formula	symmetry	system	functional	result
Al12Mn	#204	Mn-site Ag, 1 out of 4	r2SCAN+rVV10	electronic DOS in a window of about ±0.4 eV centered on the Fermi energy 0.308 states/eV per atom
Sn2AuSb	#166	neutral Sb antisite on the Au site, supercell of 28 atoms	r2SCAN	electronic DOS in a window of about ±0.4 eV centered on the Fermi energy 0.423 states/eV per atom
GaNiAg2F8	#65	Ag-site Pd, 1 out of 4	PBEsol	electronic DOS in a window of about ±0.4 eV centered on the Fermi energy 0.466 states/eV per atom; spin polarization P close to the Fermi level -12.82 %; net spin magnetization integrated over the cell 1.521 Bohr magnetons; largest local spin magnetic moment μ_spin 1.602 Bohr magnetons
Ir2Cu3Al5	C2/m	Ag substituting for Cu (10-fold site), 1 in 12	mBEEF	electronic DOS in a window of about ±0.4 eV centered on the Fermi energy 0.312 states/eV per atom
MoTa3C2	#156	neutral Ta vacancy (site 1 of 3), supercell of 24 atoms	r2SCAN	electronic DOS in a window of about ±0.4 eV centered on the Fermi energy 0.372 states/eV per atom
AlLa2SrO	#10	-	optB88-vdW	electronic DOS in a window of about ±0.4 eV centered on the Fermi energy 0.573 states/eV per atom
ZnLi3Ru2Zr6	#107	-	LDA	electronic DOS in a window of about ±0.4 eV centered on the Fermi energy 0.929 states/eV per atom
TiNb2C3	#12	C-site O (site 1 of 2), 1 out of 18	r2SCAN+rVV10	electronic DOS in a window of about ±0.4 eV centered on the Fermi energy 0.302 states/eV per atom
AlTi3C2	#194	Al-site Au, dopant: Au, 25%	PBEsol	electronic DOS in a window of about ±0.4 eV centered on the Fermi energy 0.377 states/eV per atom
SrIn4Ga3	P4/mmm	Al substituting for Ga (5-fold site), 1 in 12	r2SCAN+SOC	electronic DOS in a window of about ±0.4 eV centered on the Fermi energy 0.312 states/eV per atom
GaAu	#62	-	AM05	electronic DOS in a window of about ±0.4 eV centered on the Fermi energy 0.259 states/eV per atom
AgVZr	#129	vanadium-site W, 1 out of 8	r2SCAN-L	electronic DOS in a window of about ±0.4 eV centered on the Fermi energy 0.886 states/eV per atom